Simulation summary

PBEsol predicts that niobium disilicide (NbSi2) (P6222, #180) (C40 structure, in tension along [10-10], other stresses relaxed) (remark: the same calculation in r2SCAN missed its lab check) has a theoretical tensile strength, taken at the first true-stress peak of 26.8 GPa. rev-vdW-DF2 predicts that tungsten(IV) sulfide (WS2) (P63/mmc, #194) (2H polytype, in tension along [2-1-10], other stresses relaxed) (remark: the same calculation in r2SCAN+rVV10 missed its lab check; the structure may change to another form before the highest stress) has a theoretical tensile strength, taken at the first true-stress peak of 19.4 GPa. RPBE predicts that Ni2Al3 (P-3m1, #164) (D513 structure, in tension along [10-10], other stresses relaxed) (remark: the same calculation in r2SCAN missed its lab check) has a theoretical tensile strength, taken at the first true-stress peak of 16.6 GPa. RPBE gives cadmium monosulfide (CdS) (P63mc, #186) (wurtzite structure, in tension along [2-1-10], other stresses relaxed) (remark: the same calculation in r2SCAN missed its lab check) a theoretical tensile strength, taken at the first true-stress peak of 6.51 GPa. HSE06 on r2SCAN geometries gives zinc monosulfide (ZnS) (F-43m, #216) (in tension along [100], other stresses relaxed) (remark: the same calculation in r2SCAN missed its lab check; in r2SCAN an instability sets in before the peak) an ideal tensile strength (ITS) estimate at the critical strain from r2SCAN of 32.4 GPa. RPBE predicts that platinum dialuminide (PtAl2) (Fm-3m, #225) (fluorite-type structure, under a constant hydrostatic pressure of 4 GPa, in tension along [100], other stresses relaxed, stress and strain counted from the hydrostatic state) (remark: not checked against measurements; in r2SCAN an instability sets in before the peak) has a theoretical tensile strength, taken at the first true-stress peak of 36.7 GPa and an engineering strain corresponding to the ideal tensile strength of 55 %. RPBE predicts that a perfect crystal of hcp Ru (pulled normal to (11-21) at 0 K with the lateral lattice held and no shear, in its smallest cell, which allows no slip) (remark: not checked against measurements) has a maximum normal stress in a first-principles tensile test of 41.6 GPa. RPBE predicts that indium monoarsenide (InAs) (F-43m, #216) (in tension along [210], other stresses relaxed) (remark: the same calculation in r2SCAN missed its lab check) has a theoretical tensile strength, taken at the first true-stress peak of 8.50 GPa.